First-principles data

compound & system & functional & remark & result \\
\hline
Si-doped wurtzite Al0.75Sc0.25N with Si on 18.8% of cation sites and charge-compensating vacancies on 6.25% of cation sites & zero stress, single Al24Sc12Si9N48 SQS, monodomain state & HSE06 & not checked against measurements & C11 314 GPa; C12 144 GPa; C13 113 GPa; C33 203 GPa; C44 107 GPa \\
MeCpH adsorbed on bare Cu(111) & adsorbed as the whole molecule, 1.14 per square nanometre & r2SCAN+rVV10 & - & slab deformation energy 0.12 eV; deformation energy of the adsorbate 0.25 eV; adsorbate-surface interaction energy E_int at the adsorbed geometry -1.34 eV; nonlocal dispersion contribution to the adsorption energy -0.56 eV \\
amorphous SiO2 surface with an OH density of 4.1 nm⁻² & reaction O-H* + MoF6 → O-MoF5* + HF at a full inhibitor layer of acetic acid (bound by AcOH + OH* → C2H3O2* + H2O; 3.4 per nm²), surface cell area 1.45 nm², p = 10 Pa & transition-state theory on r2SCAN+rVV10 & not checked against measurements; one patch of a glass that a learned potential made; the slab has a lower form; with estimated vibrations & log10 of the prefactor of the reaction from the adsorbed state in s⁻¹ at 400 °C 13.2; decadic logarithm of the rate coefficient in s⁻¹ for reaction out of the adsorbed state at 400 °C -2.1 \\
the intermediate in the aqueous oxidation of the Si-Si bond of Si(SiH3)F2-SiH3 (a cluster model of silicon) by H2O2 with F⁻ & 3 further explicit waters, etchant at 1 mol/L, its parts already together, multistep oxidation; at this point: adduct & B3LYP-D4/C-PCM & - & Si-Si bond distance (bond to the leaving group) 2.366 Å; Si–O distance to the incoming group 1.813 Å; angle θ between the newly formed bond and the bond to the leaving group (LG) 87 ° \\
interstitial O in amorphous InGaZnO4 of low density (5.24 g/cm³) & at a site where it rests at charge 0 as a peroxide ion, with O bonded to Ga at 1.93 Å, Zn at 2.25 Å, In at 2.48 Å, and O bonded to Zn at 2.11 Å, In at 2.15 Å, Zn at 2.38 Å & HSE06 (relaxed in HSE06) & a learned potential made the glass; not checked against measurements, and a related check on crystals missed; one site in one model; a lower form of another sort isn't counted & E_c − ε(-1/0) 0.87 eV; E_c − ε(-2/-1) 1.52 eV; ε(-1/0) − E_v 1.86 eV; ε(-2/-1) − E_v 1.21 eV \\
amorphous 5:1:3 indium-gallium-zinc oxide & In atom (with a share of the trapped electrons; neighbours O at 2.11, 2.14, 2.16 and 2.16 Å; nearest metal In at 2.80 Å; 5.32 Å from the defect) at interstitial H (charge -1; as a hydroxyl; nearest metals Ga at 2.4 Å, Ga at 2.6 Å, Zn at 2.6 Å, In at 2.7 Å and In at 2.8 Å) & HSE06 ΔSCF on r2SCAN geometries & not checked against measurements; a learned potential made the glass; it may ionize in a larger cell; metals trap two of the electrons, and in HSE06 such forms are almost never as stable as charge +1; includes a lasting rearrangement of the glass; without the cell's charged background, about 0.2 eV higher per unit of positive charge & In 3d core-level binding energy shift relative to the In average in the defect-free film -0.72 eV \\
surface step cyclo[CH2CH2CH2CH2CH]* → cyclo[CH2CH2CH2CHCH]* + H* on the Al-terminated θ-CuAl2(001) surface & - & optB88-vdW//rev-vdW-DF2 & the same calculation in rev-vdW-DF2 missed its lab check & forward activation barrier from the adsorbed reactant 1.00 eV \\
neutral Mo atom interacting with a neutral Hg atom in vacuum & lowest state identified, spin-unrestricted SCF & scalar-relativistic Hartree-Fock & unlike r2SCAN's & N_α − N_β at R = 0.7 Å 4; N_α − N_β at R = 0.8 Å 4; N_α − N_β at R = 1 Å 4; N_α − N_β at R = 1.1 Å 4; N_α − N_β at R = 1.2 Å 4; N_α − N_β at R = 1.5 Å 6 \\